- GeSi7O16 in #152: r²SCAN mh (∥ ab) 35 m_e, hole eff. mass (c direction) 7.2 m_e
- NaCSO3Cl3·H2O in #14: r2SCAN+rVV10 m*h,b 13 m_e, hole eff. mass (c direction) 26 m_e, hole effective mass perpendicular to the bc plane 49 m_e
- AgCoPaO4 in Imma: r2SCAN+U hole eff. mass (c direction) 3.0 m_e, m*h,b 8.6 m_e, hole effective mass along the a axis 9.0 m_e
- NaCoCl4 in P-1: r2SCAN+U m* of holes at 6° from the normal to (100) 5.8 m_e, mh* (19° from c*) 9.0 m_e, mh* (15° from b) 15 m_e
- LiAg5Br6 in P3m1: r2SCAN+rVV10 mh (∥ ab) 0.77 m_e
- Cs2Pb(SO4)2 in #166: r²SCAN mh (∥ ab) 2.2 m_e
- Hf3O3N2 in #36: r²SCAN hole eff. mass (c direction) 1.2 m_e, m*h,b 4.1 m_e, hole effective mass along the a axis 12 m_e
- KNa3Al4Ge4O16 in #4: r²SCAN m*h,b 11 m_e, hole eff. mass (c direction) 14 m_e, hole effective mass perpendicular to the bc plane 25 m_e
- MgFeVO4 in #76: r2SCAN+U mh (∥ ab) 3.3 m_e, hole eff. mass (c direction) 10 m_e
- KDy(SeO4)2 in #147: r²SCAN mh (∥ ab) 12 m_e, hole eff. mass (c direction) 10 m_e
- Li2Cd2O3 in #12: r²SCAN m*h,b 0.39 m_e, hole effective mass along [10−1] 1.2 m_e, mh* (21° from c*) 21 m_e
- NaGd(SO4)2 in #11: r²SCAN hole effective mass mh* at 2° from [100] 2.1 m_e, mh* (2° from c*) 24 m_e
- C6HF3N4 in #19: r2SCAN+rVV10 hole effective mass along the a axis 1.4 m_e, hole eff. mass (c direction) 26 m_e, m*h,b 44 m_e
- TiSeO3F2 in #14: r2SCAN+rVV10 m*h,b 3.2 m_e, hole eff. mass (c direction) 3.8 m_e, hole effective mass perpendicular to the bc plane 4.4 m_e
- BaTaV2O8 in #1: r2SCAN+U hole effective mass mh* at 4° from [100] 3.6 m_e, hole effective mass at 5° from the normal to the ac plane 24 m_e, mh* (2° from c*) 29 m_e
- C4H7NO6 in #14: r2SCAN+rVV10 m*h,b 1.9 m_e, hole effective mass along the a axis 44 m_e
- C7H5FeNO5 in #14: r2SCAN+rVV10 hole mass mh at 16 degrees from [10−1] 9.7 m_e, hole mass mh at 18 degrees from [101] 24 m_e, m*h,b 43 m_e
- MnPtSbO6 in #7: r2SCAN+U hole mass mh at 21 degrees from [10−1] 2.3 m_e, hole mass mh at 23 degrees from [101] 3.3 m_e, m*h,b 4.2 m_e
- CaPa2MoO8 in #65: r²SCAN hole effective mass along the a axis 2.0 m_e, m*h,b 2.2 m_e
- C8H5F6NO4S2 in #43: r2SCAN+rVV10 hole effective mass along the a axis 1.2 m_e
- Cs2KAsO4 in #11: r²SCAN hole effective mass mh* normal to the (001) plane 9.8 m_e, m*h,b 22 m_e, hole effective mass along the a axis 47 m_e
- Rb2KTiCl6 in Immm: r2SCAN+U+rVV10 hole eff. mass (c direction) 4.5 m_e, hole effective mass along the a axis 5.6 m_e, m*h,b 9.5 m_e
- BaIr2F12 in #2: r2SCAN+rVV10 hole effective mass mh* at 10° from [100] 10 m_e, mh* (3° from b) 50 m_e
- Y2Ag2NpS6 in #12: r²SCAN hole mass mh at 10 degrees from [101] 1.7 m_e, hole mass mh at 5 degrees from [10−1] 2.0 m_e, m*h,b 2.4 m_e
- Ba9La3Mg5Nb7O36 in #25: r²SCAN hole eff. mass (c direction) 2.0 m_e, hole effective mass along the a axis 7.0 m_e, m*h,b 37 m_e
- CaV2(HPO4)(PO4)2 in #14: r2SCAN+U hole effective mass along the a axis 7.8 m_e
- Na2ZnBe2O4 in C2/m: r²SCAN m*h,b 0.60 m_e, hole mass mh at 19 degrees from [10−1] 11 m_e, hole mass mh at 21 degrees from [101] 26 m_e
- HoYCr2O8 in #22: r2SCAN+U hole effective mass along the a axis 2.9 m_e, m*h,b 9.9 m_e, hole eff. mass (c direction) 10 m_e
- ZrSn2O6 in #162: r²SCAN mh (∥ ab) 7.9 m_e, hole eff. mass (c direction) 1.0 m_e
- Na2SiN2 in #72: r²SCAN hole eff. mass (c direction) 0.94 m_e, hole effective mass along the a axis 3.2 m_e, m*h,b 33 m_e
- K6Ti2OS6 in P21/c: r2SCAN+rVV10 hole mass mh at 10 degrees from [10−1] 38 m_e
- ScNbNi2Sn2 in Pmn21: r²SCAN hole effective mass along the a axis 0.51 m_e, hole eff. mass (c direction) 1.3 m_e, m*h,b 5.2 m_e